Simulation summary

Within r2SCAN meta-GGA, Ru incorporated on the Ir sublattice in tetragonal Ir2TaZr (P4/mmm) (sublattice concentration 1/16) is found to have a substitution energy E_sub of 0.47 eV.

monoclinic ordered Cd0.2Zn0.8Se0.3S0.5Te0.2 (C2) was studied in PBEsol0, where its computed electronic band gap equals 1.94 eV.

cubic Ir6Sc2B (Fm-3m) was studied in HSE06 hybrid DFT, where its bulk modulus B equals 278 GPa.

Sb incorporated on the Te sublattice in tetragonal AlAgMg2Te4 (I-42m) (sublattice concentration 1/20) was studied in GGA-PBEsol, where its total magnetic moment per cell equals 1 μ_B and its maximum site-projected spin moment equals 0.213 μ_B.

Within GGA-PBEsol, In4PSb3 (R3m) is found to have a Debye temperature (elastic) of 206.8 K.

B substituting for C in Ge3SiC (C2/m) (1 in 6) was studied in PET-OMAD-S (machine-learned potential), where its substitution energy E_sub equals -1.50 eV.

HfPtPdCu (I-4m2) was studied in PET-MAD-S 1.6 (machine-learned potential), where its formation enthalpy equals -0.80 eV atom⁻¹.

Within r2SCAN meta-GGA, neutral antisite Si on the Ge sublattice (site 12 of 13) in trigonal ordered Sn0.125Ge0.8125Si0.0625 (P3m1) (48-atom supercell, elemental reference states) is found to have a ΔEf of 0.10 eV.

Within GGA-PBEsol, the (10-11) rhombohedral Co3Ge2 surface (R-3m) (8.3 Å thick film) is found to have a surface energy of 1.80 J/m^2.

Within HSE06 hybrid DFT, a neutral Ga-on-Ti antisite (14-fold site) in Ti6Ga2N (P4/mmm) (36-atom cell, from the pure elements) (remark: doubtful: it includes the strain energy of another functional's geometry) is found to have a ΔEf of 2.43 eV.

Within DSH, Na incorporated on the Ge sublattice (site 1 of 3) in triclinic CaGe2O5 (sublattice concentration 1/8) is found to have a computed largest gap near EF of 4.401 eV, a computed energy of the lowest unoccupied state relative to the highest occupied state of 4.401 eV, a total magnetic moment per cell of 3 μ_B and a maximum site-projected spin moment of 0.838 μ_B.

The neutral Bi vacancy (site 2 of 4) in trigonal Bi4Sb2SeTe8 (P3m1) (45-atom supercell, elemental reference states) was studied in vdW-DF-cx (remark: doubtful: it includes the strain energy of another functional's geometry), where its ΔEf equals 2.52 eV.

The neutral Cu vacancy in tetragonal InCuCl4 (I-4) (supercell size: 30 atoms) was studied in r2SCAN meta-GGA, where its mean radial displacement of the defect's first coordination shell (positive outward) equals 0.040 angstrom and its maximum host-atom displacement equals 0.165 angstrom.

Within HSE12s, a (001) film of Ni3GeSi2 (about 8 Å thick ({101} on the underlying tetragonal axes), with Pd for the outermost Ni) is found to have a work function of 4.43 eV.

monoclinic Zn4MgCdO6 (Cm) was studied in r2SCAN meta-GGA, where its formation enthalpy equals -1.77 eV atom⁻¹.

A sheet of H3OBr was studied in DFT-LDA (remark: doubtful), where its electron affinity equals 2.72 eV.

NbVO5 (Pmn21) was studied in HSE06+D3, where its cell volume per atom equals 12.9 Å^3/atom.

Within r2SCAN meta-GGA, the (100) monoclinic PdGdKO3 surface (C2/m) (18.8 Å thick film) is found to have a magnetic moment per atom of 1.17 μB/atom.

Within HSE06 hybrid DFT, the neutral Rb vacancy (next to 4 S and 2 Se) in orthorhombic TaRb3S2Se2 (Fmm2) (supercell size: 32 atoms) is found to have a total magnetic moment per cell of 1 μ_B and a maximum site-projected spin moment of 0.149 μ_B.

Within HSE06 hybrid DFT, a sheet of SbBO3 is found to have an electron affinity of 1.72 eV.

Within r2SCAN meta-GGA, the (001) monoclinic LaSe2 surface (P21/c) (12.6 Å thick film) is found to have an average nearest-neighbor distance ⟨dNN⟩ of 2.764 angstrom, a distance between the top and bottom atomic planes of the slab of 10.96 angstrom and a minimum nearest-neighbour distance of 2.463 angstrom.

Within r2SCAN meta-GGA, Cd substituting for Ca (site 2 of 3) in SrCa6Mg2 (P4/mmm) (1 in 24) is found to have a DOS within ~0.4 eV of EF of 0.998 states/eV per atom.

Ge incorporated on the Al sublattice in tetragonal Al2ScSi (P4/mmm) (sublattice concentration 1/16) was studied in optPBE-vdW, where its DOS within ~0.4 eV of EF equals 0.401 states/eV per atom.

A two-dimensional (2D) nanosheet of rhombohedral RhAg2Cl6 (R-3) (1 monolayer) was studied in rVV10, where its DOS within ~0.2 eV of EF equals 1.391 states/eV per atom.